Q: What does HSE06 give for a native In interstitial (In_i) in zinc-blende InP (F-43m) (charge +2, spin 1/2, about Td symmetry, nucleus: P with 4 In at 2.54 to 2.57 Å, 6.46 Å from the atom with the most spin, mean of 12 alike) (remark: the isotropic part lacks core polarization)?
A: The principal ³¹P hyperfine value (smallest in size) is 12.2 MHz, the principal ³¹P hyperfine value (middle in size) is 12.5 MHz and the principal ³¹P hyperfine value (largest in size) is 23.4 MHz.